Computed values

When hexagonal Ca$_4$Ta$_2$O$_9$ (#176) is calculated with DFT-r2SCAN, the hole eff. mass (ab plane) is 3.8 m₀ and the m*$_h$,∥c is 18 m₀. When rhombohedral LaCuAu$_4$Ga$_2$ (#166) is calculated with DFT-r2SCAN, the 5d-projected electron count per Au site in the occupied bands is 9.6, the Au 5d-band center vs. E$_F$ (occupied states) is -4.99 eV, the 4s-projected electron count per Ga site in the occupied bands is 1.4, the Ga 4s-band center vs. E$_F$ (occupied states) is -6.61 eV, the 4p-projected electron count per Ga site in the occupied bands is 2.4 and the Ga 4p-band center vs. E$_F$ (occupied states) is -3.60 eV. We ran DFT-r2SCAN on orthorhombic Ti$_2$Co$_2$Pt (#63) and found that its maximum spin moment within an atomic sphere is 1.29 μ_B and its stabilization energy of the best altermagnetic state over the best competing magnetic state is -136 meV per magnetic atom. When Ca4Cu2Au5 (P2/m) is calculated with DFT-r2SCAN, the average QTAIM charge of Ca is 1.43 e, the average QTAIM charge of Cu is -0.49 e and the average QTAIM charge of Au is -0.95 e. When tetragonal Sr$_4$SnBi (#123) is calculated with DFT-r2SCAN, the elastic stiffness constant C$_{11}$ is 47.5 GPa, the elastic stiffness constant C$_{12}$ is 22.4 GPa, the elastic stiffness constant C$_{13}$ is 11.3 GPa, the elastic stiffness constant C$_{33}$ is 57.8 GPa, the elastic stiffness constant C$_{44}$ is 12.2 GPa and the elastic stiffness constant C$_{66}$ is 23.7 GPa. When La2Au3Sn (Pmm2) is calculated with DFT-r2SCAN, the average QTAIM charge of La is 1.62 e, the average QTAIM charge of Au is -0.98 e and the average QTAIM charge of Sn is -0.32 e. When A15 Nb$_3$Os (#223) is calculated with DFT-r2SCAN, the 4d-projected electron count per Nb site in the occupied bands is 4.2, the Nb 4d-band center vs. E$_F$ (occupied states) is -2.22 eV, the 5d-projected electron count per Os site in the occupied bands is 6.8 and the Os 5d-band center vs. E$_F$ (occupied states) is -2.76 eV. We ran r2SCAN+U on triclinic Bi$_2$V$_3$(PO$_4$)$_6$ (#1) and found that its electron density-of-states effective mass is 9.3 m₀, its N$_c$ at 300 K is 7.1e+20 per cm³, its ΔE to next CB (same spin) is 0.02 eV, its absolute energy difference between the majority- and minority-spin conduction band edges is 0.88 eV, its hole DOS mass m$_{dh}$ is 13 m₀ and its effective density of states for holes at T = 300 K is 1.2e+21 per cm³. We ran DFT-r2SCAN on Sc2CrAl3 (P63/mmc) and found that its Cr–Al nearest-neighbor distance is 2.65 Å and its Sc–Al nearest-neighbor distance is 3.06 Å. We ran DFT-r2SCAN on the 193Ir Mössbauer spectrum of monoclinic BaZnIrO$_5$ (#15) and found that its Ir Mössbauer shift δ (w.r.t. Ir metal) is 0.62 mm/s. We ran r2SCAN+U on orthorhombic cobalt carbonate (CoCO$_3$) (#62) and found that its effective mass of holes in the b direction is 4.9 m₀, its hole effective mass along a is 8.5 m₀ and its m*$_h$,∥c is 8.7 m₀. When rhombohedral Ge$_4$Te$_3$Se (#160) is calculated with DFT-HSE06, the computed minimum direct energy gap is 0.48 eV, the computed fundamental gap including spin–orbit effects is 0.42 eV and the computed direct band gap with SOC is 0.45 eV. When tetragonal MgZr$_2$Nb (#123) is calculated with DFT-r2SCAN, the B$_0$ is 78 GPa. When tetragonal Y$_8$Sn$_5$P (#82) is calculated with DFT-r2SCAN, the intraband plasma frequency is 1.33 eV, the root-mean-square Fermi velocity is 1.74 ×10⁵ m/s, the ρ$_{0λ}$ product is 52.0 ×10⁻¹⁶ Ω m², the minimum plasma frequency is 1.21 eV, the maximum plasma frequency is 1.39 eV and the ρλ along the most favorable axis is 47.7 ×10⁻¹⁶ Ω m². When orthorhombic La$_2$NiIr$_2$ (#71) is calculated with DFT-r2SCAN, the unscreened Drude plasma energy is 3.12 eV, the minimum unscreened ħω_p over polarizations is 2.45 eV, the lowest volume plasmon energy E$_p$ is 10.55 eV, the solar absorptivity of the opaque material is 43 %, the fraction of daylight transmitted by a 10-nm-thick film is 20 % and the spectral width of the indefinite-permittivity range is 0.00 eV. When cubic YCo$_4$Au$_3$O$_{12}$ (#204) is calculated with r2SCAN+SOC, the valence-band spin splitting is 0.00 meV, the valence-band linear Rashba/Dresselhaus spin-splitting coefficient is 0.00 eV Å, the conduction band spin-splitting energy is 0.00 meV and the linear spin-splitting coefficient of the conduction band is 0.00 eV Å. When hexagonal TiVGeC (#186) is calculated with DFT-r2SCAN, the zz component of the Ti electric-field-gradient tensor in its principal axis system is 1.67 ×10²¹ V/m², the η$_Q$(Ti) is 0.00, the Ti quadrupolar coupling magnitude is 9.97 MHz, the highest-frequency Ti NQR line is 2.14 MHz, the zz component of the V electric-field-gradient tensor in its principal axis system is -0.30 ×10²¹ V/m² and the η$_Q$(V) is 0.00. We ran DFT-r2SCAN on tetragonal molybdenum trioxide (MoO$_3$) (#129) and found that its hole eff. mass (ab plane) is 1.0 m₀. When hexagonal KLa$_2$S$_3$ (#194) is calculated with DFT-HSE06, the computed band gap is 0.00 eV. When orthorhombic CaYAg$_2$Ga$_4$ (#38) is calculated with DFT-r2SCAN, the spectral width of the indefinite-permittivity range is 0.00 eV and the ⟨ε$_2$^inter⟩ (800–2500 nm) is 39. When hexagonal Y$_4$AuC$_2$Bi (#187) is calculated with DFT-r2SCAN, the relative change in magnetic moment per unit volumetric strain, (dM/M)/(dV/V) is 2.60 and the K is 85.5 GPa. We ran DFT-r2SCAN on Sr3Ge2N2 (P21/m) and found that its elastic stiffness constant C$_{44}$ is 33.3 GPa, its elastic stiffness constant C$_{55}$ is 32.6 GPa, its elastic stiffness constant C$_{66}$ is 22.8 GPa, its elastic stiffness constant C$_{15}$ is -3.7 GPa, its elastic stiffness constant C$_{25}$ is -1.8 GPa and its elastic stiffness constant C$_{35}$ is -3.4 GPa. We ran DFT-r2SCAN on Ca3Ag7Ga4 (C2/m) and found that its C$_{abs}$/V of a small sphere in water (400–700 nm) is 22 μm²/μm³ and its C$_{abs}$/V of a small sphere in water (700–1350 nm) is 4.1 μm²/μm³. We ran r2SCAN+U on Li4Cr3(CO3)6 (P-1) and found that its C–O nearest-neighbor distance is 1.26 Å, its Li–O nearest-neighbor distance is 1.89 Å and its Cr–O nearest-neighbor distance is 1.94 Å.